DFT results

| compound | system | theory | remark | kinetic energy of the scattered Ar [eV] | Ar energy retention on reflection [%] | Ar reflection angle (from the surface normal) [deg] | deflection angle of the reflected Ar from its incoming direction [deg] |
|---|---|---|---|---|---|---|---|
| Si(100)-(2×1), with one H on each dimer atom, after adding 5.1 HF per nm² | one impact of a neutral 25 eV Ar atom, incident along the normal, on a line that passes 1.55 Å from F 0.4 Å above the top and 1.44 Å from Si 0.5 Å below the top, slab at 0 K | r2SCAN molecular dynamics | not checked against measurements; one trajectory, not a mean | 2.15 | 8.6 | 12 | 168 |
| Cl-covered Si₀.₅Ge₀.₅(100)(2×1) (two Cl per dimer, one on each atom) | one impact of a neutral 15 eV Ar atom, incident along the normal, aimed at a point 0.1 Å from the highest Si atom, on a line that passes 0.64 Å from Cl 1.9 Å above the top and 0.10 Å from Si at the top, slab at 0 K | r2SCAN molecular dynamics | not checked against measurements; one trajectory, not a mean | 0.22 | 1.4 | 33 | 147 |
| TiN(100) surface without adsorbates | one impact of a neutral 50 eV Ar atom, incident at 30° from the normal, on a line that passes 0.06 Å from N at the top and 1.98 Å from Ti 0.2 Å below the top, slab at 0 K | r2SCAN molecular dynamics | not checked against measurements; one trajectory, not a mean | 5.14 | 10.3 | 7 | 157 |
| pristine (1̄11) facet of m-HfO₂ | one impact of a neutral 50 eV Ar atom, incident at 55° from the normal, on a line that passes 1.49 Å from O 0.6 Å below the top and 0.70 Å from Hf 0.9 Å below the top, slab at 0 K | r2SCAN molecular dynamics | not checked against measurements; one trajectory, not a mean | 16.94 | 33.9 | 34 | 122 |